First-principles data

- dissociation of adsorbed O₃ into adsorbed O₂ and O on Cl-precovered Rh(211) (5.6 Cl atoms per nm²), slab cell with a surface area of 1.07 nm²: rev-vdW-DF2 (remark: this method missed its lab check on clean surfaces' barriers; an adsorbed state may be short-lived; no saddle, as the path falls straight to the products; a reactant or product has no intact minimum) maximum energy along the proposed path relative to the separately adsorbed products 1.30 eV
- Si₂H₆* → SiH₃SiH₂* + H* on Cl-precovered, Si-terminated TaSi₂(101̄2) (9.2 Cl/nm²), slab cell with a surface area of 1.53 nm²: r2SCAN+rVV10//rev-vdW-DF2 (remark: the same calculation in rev-vdW-DF2 missed its lab check on clean surfaces' barriers; the surface itself rearranges; the layer rearranges into a higher form than its reference, and a lower one may exist; the layer has a lower arrangement that the search missed; counts from the reactant's rearranged layer; the top may be too high, as its layer is in a higher form than the reactant's; may include a further rebuilding of the surface; the layer is metastable; no saddle was found on the path) maximum energy along the proposed path relative to the separately adsorbed products 0.85 eV
- dissociation of adsorbed O₃ into adsorbed O₂ and O on the Ru(0001) surface precovered with 1.9 MeCp ligands per nm², slab cell with a surface area of 1.59 nm²: r2SCAN+rVV10//rev-vdW-DF2 (remark: the same calculation in rev-vdW-DF2 missed its lab check on clean surfaces' barriers; an adsorbed state may be short-lived; no saddle, as the path falls straight to the products; a reactant or product has no intact minimum) maximum energy along the proposed path relative to the separately adsorbed products 2.89 eV
- the reaction Si2H6* → 2 SiH3* on Si-terminated CoSi2(111) precovered with 2.7 Me-amd per nm², 1.49 nm² cell, Me-amd: N,N'-dimethylacetamidinate: RPBE//rev-vdW-DF2 (remark: the layer has a lower arrangement that the search missed; the layer rearranges into a lower form than its reference; no saddle, and the path may rise further) maximum energy along the proposed path relative to the separately adsorbed products 2.16 eV